Simulation summary

Q: What does r²SCAN+rVV10 give for the band of the bend of NH bonded to two Si (the highest in wavenumber of 3 such; one mode per cell) at the reacting site after the step N-H* + HfI4 → N-HfI3* + HI on (0001)-oriented β-Si3N4 with 6.0 NH2 and 6.0 NH surface species per nm² (1.5 nm² cell) (remark: such values missed their lab check in r2SCAN+rVV10; the product may have lower forms)?
A: The wave number (harmonic) is 1259 1/cm.

Q: What does rev-vdW-DF2 give for the band of the torsion of CH3 bonded to three Mo (one mode per cell) at the reacting site after the step GaMe3 → GaMe2* + Me* on uncovered (110) face of molybdenum (1.1 nm² cell) (remark: such values missed their lab check in r2SCAN+rVV10; the product may have lower forms)?
A: The wave number (harmonic) is 438 1/cm.

Task: estimate the rev-vdW-DF2 result for the band of the up-and-down vibration of H bonded to three Rh (one mode per cell) at the reacting site before the step F* + H* → HF (earlier: HF dissociates at a bond to H) on uncovered (111) face of rhodium (1.0 nm² cell) (remark: such values missed their lab check in r2SCAN+rVV10).
Answer: wave number (harmonic) 1112 1/cm

Q: What does r²SCAN+rVV10 give for the band of the symmetric C-H stretch of CH3 bonded to C (one mode per cell) at the reacting site after the step ZnEt2 → ZnEt* + Et* on Ru(0001) with 0.25 ML of O in hcp hollows, (2×2) (1.0 nm² cell) (remark: such values missed their lab check in r2SCAN+rVV10; the product may have lower forms)?
A: The wave number (harmonic) is 2990 1/cm, the anharmonic frequency (Morse estimate) is 2859 1/cm and the harmonic freq. (deuterated, H → D) is 2148 1/cm.

Q: What does r²SCAN+rVV10 give for the band of the In-Cl stretch of Cl bonded to In (one mode per cell) at the reacting site after the step HfCl4 → HfCl3* + Cl* on bare InP(110) (1.5 nm² cell) (remark: noisy force constants; the product may have lower forms)?
A: The wave number (harmonic) is 322 1/cm.

Q: What does rev-vdW-DF2 give for the band of the C-C stretch of CH bonded to two C and W (mixed with the bend of CH bonded to two C and W; the higher in wavenumber of 2 such; 2 modes per cell) at the reacting site after the step RuCp2 → Ru(C5H5)* + C5H5* on bare W(110) (1.1 nm² cell) (remark: such values missed their lab check in r2SCAN+rVV10; the product may have lower forms)?
A: The harmonic freq. (intensity-weighted avg.) is 1198 1/cm.

Q: What does RPBE give for an O_Se-H_i pair in 2H-WSe2 (2H polytype, at the measured lattice, charge +1, C3v symmetry, local vibrational mode: the 2nd highest of 4, a bend or wag of H across its bond to O, 2-fold degenerate)?
A: The wave number within the harmonic approximation is 762 1/cm.

Q: What does r²SCAN+rVV10 give for a loss peak (mostly the Ge-H stretch of GeH bonded to Ge and two Si) in the infrared difference spectrum (after less before, reacting groups only, field normal to the surface, 20 cm-1 line width) of the step Br* + H* → HBr(g) (at the two atoms of one dimer (Ge-Br and Ge-H)) on otherwise H-terminated Si(001)-2×1 (2.4 nm² cell) (remark: the product may have lower forms)?
A: The wave number (harmonic) is 2087 1/cm.